hexagonal ScGa$_3$O$_6$ (P$\bar{6}$m2) was studied in SevenNet-l3i5 (machine-learned potential), where its formation enthalpy equals -2.10 eV per atom.